a hydrogen-like model (on r2SCAN's band mass) gives La on Sr's site in Sr7HfN6 (Pbcn) (remark: a hydrogen-like estimate) a HSE06 ionization energy of the deepest defect level, measured from the nearer band edge of 0.02 eV and a lanthanum donor binding energy below the conduction band edge with the HSE06 hybrid functional of 0.02 eV.
a hydrogen-like model (on r2SCAN+rVV10's band mass) predicts that the point defect Br(Se) in Cd4TeSe2S (I-42m, No. 121) (remark: a hydrogen-like estimate) has a HSE06 ionization energy of the deepest defect level, measured from the nearer band edge of 0.02 eV and a bromine donor binding energy below the conduction band edge with the HSE06 hybrid functional of 0.02 eV.
a hydrogen-like model (on r2SCAN+rVV10's band mass) gives interstitial H in baddeleyite-type NbON (P21/c) (remark: a hydrogen-like estimate) a HSE06 ionization energy of the deepest defect level, measured from the nearer band edge of 0.02 eV and an EC − ED of interstitial hydrogen (HSE06) of 0.02 eV.
a hydrogen-like model (on r2SCAN+rVV10's band mass) gives the point defect Cl(Se) in Bi4As2Se3 (P-3m1, No. 164) (remark: a hydrogen-like estimate) a HSE06 ionization energy of the deepest defect level, measured from the nearer band edge of 0.00 eV and a chlorine donor binding energy below the conduction band edge with the HSE06 hybrid functional of 0.00 eV.
a hydrogen-like model (on r2SCAN+rVV10's band mass) gives the point defect I(Te) in calcium magnesium telluride (Ca3MgTe4) (P4/mmm, No. 123) (remark: a hydrogen-like estimate) a HSE06 ionization energy of the deepest defect level, measured from the nearer band edge of 0.00 eV and a HSE06 donor transition level of the dopant below the conduction-band minimum of 0.00 eV.
the study of a defect in HSE06 (with r2SCAN's lattice and size correction) predicts that the point defect Ge(Al) in aluminum bismuth antimonide (Al2BiSb) (I-42d, No. 122) has a HSE06 ionization energy of the deepest defect level, measured from the nearer band edge of 0.21 eV and a germanium donor binding energy below the conduction band edge with the HSE06 hybrid functional of 0.21 eV.
a hydrogen-like model (on r2SCAN's band mass) gives the point defect La(Zn) in Zn2SnGeAs4 (I-4, No. 82) (remark: a hydrogen-like estimate) a HSE06 ionization energy of the deepest defect level, measured from the nearer band edge of 0.00 eV and a lanthanum donor binding energy below the conduction band edge with the HSE06 hybrid functional of 0.00 eV.
the study of a defect in HSE06 (with r2SCAN's lattice and size correction) predicts that the point defect Ta(Ga) in Lu3Ga5O12 garnet has a HSE06 ionization energy of the deepest defect level, measured from the nearer band edge of 0.68 eV.
the study of a defect in HSE06 (with r2SCAN+rVV10's lattice and size correction) gives the point defect Fe(i) in thallium hafnium oxide (Tl2HfO3) (P21/m, No. 11) a HSE06 ionization energy of the deepest defect level, measured from the nearer band edge of 0.72 eV.
the study of a defect in HSE06 (with r2SCAN's lattice and size correction) predicts that the point defect Bi(Mg) in Mg2InSbN4 (Pmn21, No. 31) has a HSE06 ionization energy of the deepest defect level, measured from the nearer band edge of 1.11 eV.
the study of a defect in HSE06 (with r2SCAN's lattice and size correction) predicts that the point defect Zn(i) in lithium tantalum niobium oxide (Li2TaNbO6) (R3, No. 146) has a HSE06 ionization energy of the deepest defect level, measured from the nearer band edge of 0.64 eV.
the study of a defect in HSE06 (on r2SCAN's structures) predicts that the point defect F(O) in barium holmium niobium oxide (Ba2HoNbO6) (Fm-3m, No. 225) (remark: 4f levels left out) has a HSE06 ionization energy of the deepest defect level, measured from the nearer band edge of 0.30 eV and a HSE06 donor transition level of the dopant below the conduction-band minimum of 0.30 eV.
a hydrogen-like model (on r2SCAN's band mass) gives the point defect Zr(Bi) in Bi2O2Se (I4/mmm, No. 139) (remark: a hydrogen-like estimate) a HSE06 ionization energy of the deepest defect level, measured from the nearer band edge of 0.00 eV and a zirconium donor binding energy below the conduction band edge with the HSE06 hybrid functional of 0.00 eV.
the study of a defect in HSE06 (in r2SCAN+rVV10's lattice) gives the point defect Ga(i) in InSiTe3 (P-31m, No. 162) a HSE06 ionization energy of the deepest defect level, measured from the nearer band edge of 0.06 eV.
a hydrogen-like model (on r2SCAN+rVV10's band mass) gives the point defect Br(Te) in strontium bismuth telluride (SrBi2Te4) (R-3m, No. 166) (remark: a hydrogen-like estimate) a HSE06 ionization energy of the deepest defect level, measured from the nearer band edge of 0.00 eV and a bromine donor binding energy below the conduction band edge with the HSE06 hybrid functional of 0.00 eV.
the study of a defect in HSE06 (with r2SCAN's lattice and size correction) gives the point defect As(Mg) in pseudobrookite-type MgTi2O5 a HSE06 ionization energy of the deepest defect level, measured from the nearer band edge of 1.45 eV.
the study of a defect in HSE06 (with r2SCAN's lattice and size correction) predicts that the point defect C(i) in bismuth vanadium oxide (Bi3VO7) (P-1, No. 2) has a HSE06 ionization energy of the deepest defect level, measured from the nearer band edge of 1.33 eV.
the study of a defect in HSE06 (with r2SCAN's lattice and size correction) predicts that the point defect Si(i) in gallium molybdenum oxide (Ga2MoO6) (P42/mnm, No. 136) has a HSE06 ionization energy of the deepest defect level, measured from the nearer band edge of 0.10 eV.
a hydrogen-like model (on r2SCAN's band mass) predicts that the point defect La(Ca) in orthorhombic antiperovskite Ca3GeO (Pnma, No. 62) (remark: a hydrogen-like estimate) has a HSE06 ionization energy of the deepest defect level, measured from the nearer band edge of 0.00 eV and a lanthanum donor binding energy below the conduction band edge with the HSE06 hybrid functional of 0.00 eV.
the study of a defect in HSE06 (with r2SCAN's lattice and size correction) predicts that the point defect Sc(i) in tetragonal LaVO4 has a HSE06 ionization energy of the deepest defect level, measured from the nearer band edge of 2.19 eV.
the study of a defect in HSE06 (with r2SCAN+rVV10's lattice and size correction) gives the point defect S(As) in Ba3SbAs (P21/c, No. 14) a HSE06 ionization energy of the deepest defect level, measured from the nearer band edge of 0.15 eV and a sulfur donor binding energy below the conduction band edge with the HSE06 hybrid functional of 0.15 eV.
the study of a defect in HSE06 (with r2SCAN's lattice and size correction) predicts that the point defect Sb(Zn) in ordered Mg0.75Zn0.25O (Pm-3m, No. 221) has a HSE06 ionization energy of the deepest defect level, measured from the nearer band edge of 1.70 eV.
the study of a defect in HSE06 (with r2SCAN's lattice and size correction) predicts that Zr on Sr's site in Sr5W3O14 (Aea2) has a HSE06 ionization energy of the deepest defect level, measured from the nearer band edge of 0.71 eV.
the study of a defect in HSE06 (with r2SCAN+rVV10's lattice and size correction) gives the point defect Mg(i) in vanadium oxide (V2O5) (Pnma, No. 62) a HSE06 ionization energy of the deepest defect level, measured from the nearer band edge of 1.21 eV.
the study of a defect in HSE06 (with r2SCAN's lattice and size correction) predicts that Sn on Cd's site in CuCdGaS3 (Cm) has a HSE06 ionization energy of the deepest defect level, measured from the nearer band edge of 0.52 eV.
the study of a defect in HSE06 (with r2SCAN+rVV10's lattice and size correction) gives Bi on Sb's site in orthorhombic BiSbSe3 (Pnma) a HSE06 ionization energy of the deepest defect level, measured from the nearer band edge of 0.13 eV.
the study of a defect in HSE06 (with r2SCAN+rVV10's lattice and size correction) gives the point defect Zr(In) in bismuth indium sulfide (BiInS3) (P21/m, No. 11) a HSE06 ionization energy of the deepest defect level, measured from the nearer band edge of 0.11 eV and a zirconium donor binding energy below the conduction band edge with the HSE06 hybrid functional of 0.11 eV.
the study of a defect in HSE06 (with r2SCAN's lattice and size correction) gives S vacancy in BaYCuS3 (Cmcm) a HSE06 ionization energy of the deepest defect level, measured from the nearer band edge of 0.91 eV.
the study of a defect in HSE06 (in r2SCAN's lattice) predicts that the point defect Cr(Zn) in zincite (ZnO) has a HSE06 ionization energy of the deepest defect level, measured from the nearer band edge of 1.12 eV.
a hydrogen-like model (on r2SCAN+rVV10's band mass) predicts that the point defect Zr(Bi) in Bi4GeS7 (P-3m1, No. 164) (remark: a hydrogen-like estimate) has a HSE06 ionization energy of the deepest defect level, measured from the nearer band edge of 0.00 eV and a zirconium donor binding energy below the conduction band edge with the HSE06 hybrid functional of 0.00 eV.
a hydrogen-like model (on r2SCAN+rVV10's band mass) predicts that interstitial H in LiSrN (P42/mmc) (remark: a hydrogen-like estimate) has a HSE06 ionization energy of the deepest defect level, measured from the nearer band edge of 0.03 eV and an EC − ED of interstitial hydrogen (HSE06) of 0.03 eV.
a hydrogen-like model (on r2SCAN's band mass) predicts that the point defect P(Ge) in alpha-Ge (remark: a hydrogen-like estimate) has a HSE06 ionization energy of the deepest defect level, measured from the nearer band edge of 0.00 eV and a phosphorus donor binding energy below the conduction band edge with the HSE06 hybrid functional of 0.00 eV.